Simulation summary

With PBEsol, we obtain for Li$_2$Sb [No. 129] a formation enthalpy of -0.50 eV atom⁻¹. With PBE, we obtain for Ag$_5$CuGaSn [No. 25] a volume of 17.7 A^3/atom.